reactant complex of the gas-phase reaction HfCp2Cl2 + HOSiH2OSiH2OH → Hf(OSiH2OSiH2OH)CpCl2 + CpH, singlet; path: direct proton transfer from the second OH; second reactant: a molecular model of a pair of neighbouring silanols; surface modeled: silica
functional: ωB97X-D3(BJ)
H–C Mayer BO (bond made in the reaction): 0.00
H–O distance (bond formed in the reaction): 3.88 Å
H–O Mayer BO (bond made in the reaction): 0.00